Simulation summary

Ti15MoS32 (space group R-3m, rhombohedral) by r²SCAN → shear modulus 33 GPa, Young's modulus 81 GPa
ScMo2O6 (space group P42/mnm, tetragonal), NSP calculation by r²SCAN → shear modulus 88.8 GPa, Young's modulus 237 GPa
Sc2AgAl (space group P4/mmm, tetragonal) by r²SCAN+rVV10 → shear modulus 41 GPa, Young's modulus 107 GPa
CuCdIn4 (space group P4/mcc, tetragonal) by r²SCAN → shear modulus 17 GPa, Young's modulus 45 GPa
BaLaPd2Sb2 (space group P-3m1) by r²SCAN → shear modulus 28 GPa, Young's modulus 73 GPa
K2B2Se7 (space group C2/c, monoclinic) by r²SCAN → shear modulus 9 GPa, Young's modulus 23 GPa
RhNbO4 (space group I41md, tetragonal) by r²SCAN → shear modulus 89 GPa, Young's modulus 238 GPa
Zr3GeO (space group Cmcm) by r²SCAN → shear modulus 83 GPa, Young's modulus 212 GPa
SrNb2O4 (space group Pbcm, orthorhombic) by r²SCAN+rVV10 → shear modulus 82 GPa, Young's modulus 212 GPa
Sr2Ca2In2N (space group I41/amd, tetragonal) by r²SCAN → shear modulus 32 GPa, Young's modulus 77 GPa
Ca6Zn23 (space group Fm-3m, cubic) by r²SCAN+rVV10 → shear modulus 44 GPa, Young's modulus 108 GPa
TiRh2 (space group Cmmm, orthorhombic) by r²SCAN → shear modulus 96 GPa, Young's modulus 254 GPa